Compound & Space group & Theory & Lattice mismatch strain with SrTiO3(111) for the best simple match that retains symmetry [%] \\
\hline
Al13O21Ti3 & #147 & r²SCAN & 0.0 \\